First-principles data

crystal & case & functional & WF [eV] \\
\hline
PtTe & isolated sheet, bilayer, one layer rotated by 180°, Te directly above Pt & DFT-LDA & 4.7 \\
Ta$_{2}$SiS$_{2}$ & isolated sheet & DFT-LDA & 5.4 \\